DFT results

HSE06 hybrid DFT gives a neutral oxygen vacancy (V_O) (2-fold site) in Ba3MnGe2O8 (P-3m1, #164) (28-atom supercell) a calculated widest band gap in the vicinity of the Fermi level of 3.468 eV, a calculated energy separation between the highest filled and lowest empty states of 3.468 eV, a M_tot per cell of 10 μ_B and a largest on-site spin moment of 4.580 μ_B. r2SCAN meta-GGA predicts that tellurium-site chlorine (Cl_Te) (site 1 of 2) in W3Se2Te4 (P-6m2, #187) (1 out of 16) has a calculated widest band gap in the vicinity of the Fermi level of 0.253 eV and a calculated energy separation between the highest filled and lowest empty states of 0.000 eV.